Computed values

Q: What does optB88-vdW//rev-vdW-DF2 give for SiCl₂* dissociation into SiCl* and Cl* on Si-terminated C54 TiSi₂(111) with 17.6 Si adatoms per nm² (slab cell with a surface area of 1.36 nm²) (remark: the same calculation in rev-vdW-DF2 missed its lab check on clean surfaces' barriers; the surface itself rearranges; the layer rearranges into a lower form than its reference; an adsorbed state may be short-lived; the layer has a lower arrangement that the search missed; the search may have missed a lower arrangement of the layer)?
A: The reverse activation barrier from the separately adsorbed products is 0.93 eV.

Q: What does RPBE//rev-vdW-DF2 give for the surface reaction NH₃(ads) + F(ads) → NH₂(ads) + HF(ads) on Mo(110) bearing 7.1 preadsorbed F per nm² (slab cell with a surface area of 1.12 nm²) (remark: the layer rearranges into a higher form than its reference, and a lower one may exist; an adsorbed state may be short-lived)?
A: The reverse activation barrier from the separately adsorbed products is 0.16 eV.

Task: estimate the r²SCAN+rVV10//rev-vdW-DF2 result for the reaction Ru(C6H6)(tmm)* → Ru(CH2C(CH)CH2)(C6H6)* + H* on Ru(0001) precovered with 12.6 O per nm² (1.59 nm² cell, tmm: trimethylenemethane) (remark: the same calculation in rev-vdW-DF2 missed its lab check on clean surfaces' barriers; the barrier may be too low, as DFT didn't follow the whole path).
Answer: reverse activation barrier from the separately adsorbed products 1.25 eV

Task: estimate the RPBE//rev-vdW-DF2 result for the reaction SiCl* + H* → HCl* + Si* on Co/Si-terminated CoSi(100) precovered with 16.2 Si per nm² (slab cell with a surface area of 1.17 nm²) (remark: the surface itself rearranges; the layer rearranges into a lower form than its reference; the barrier may be far too high, as the path may not begin at the reactant's lowest pose; the layer is metastable).
Answer: reverse activation barrier from the separately adsorbed products 0.98 eV

Task: estimate the optB88-vdW//rev-vdW-DF2 result for the reaction HF* → F* + H* on Si-terminated tetragonal MoSi2(112) precovered with 14.5 F per nm² (1.24 nm² cell) (remark: the same calculation in rev-vdW-DF2 missed its lab check on clean surfaces' barriers; the surface itself rearranges; the layer has a lower arrangement that the search missed; the layer rearranges into a higher form than its reference, and a lower one may exist; may include a further rebuilding of the surface).
Answer: reverse activation barrier from the separately adsorbed products 2.03 eV

Task: estimate the r²SCAN+rVV10//rev-vdW-DF2 result for the surface reaction SiH₄(ads) + Cl(ads) → SiH₃(ads) + HCl(ads) on Rh(111) bearing 4.0 preadsorbed Cl per nm² (slab cell with a surface area of 1.01 nm²) (remark: the same calculation in rev-vdW-DF2 missed its lab check on clean surfaces' barriers; an adsorbed state may be short-lived; the saddle has no imaginary mode on a rigid slab; a lower path, on which other bonds change too, may exist; DFT didn't follow the whole path; the slab's lower magnetic state isn't used).
Answer: reverse activation barrier from the separately adsorbed products 1.26 eV

Task: estimate the rev-vdW-DF2 result for H loss from C₂H₂* to give CHC* and H* on the Al-terminated (001) facet of θ-CuAl₂ already covered by 13.7 O adatoms per nm² (slab cell with a surface area of 1.46 nm²) (remark: this method missed its lab check on clean surfaces' barriers; the surface itself rearranges; the layer rearranges into a lower form than its reference; the layer has a lower arrangement that the search missed; counts from the reactant's rearranged layer; may include a further rebuilding of the surface).
Answer: reverse activation barrier from the separately adsorbed products 2.11 eV

Task: estimate the optB88-vdW//rev-vdW-DF2 result for the reaction Ni(Me-amd)* → Ni* + Me-amd* on Al/Ni-terminated NiAl(110) precovered with 4.3 CN per nm² (0.94 nm² cell, Me-amd: N,N'-dimethylacetamidinate) (remark: the same calculation in rev-vdW-DF2 missed its lab check on clean surfaces' barriers; the layer rearranges into a higher form than its reference, and a lower one may exist; the saddle has no imaginary mode on a rigid slab; the search may have missed a lower arrangement of the layer).
Answer: reverse activation barrier from the separately adsorbed products 0.61 eV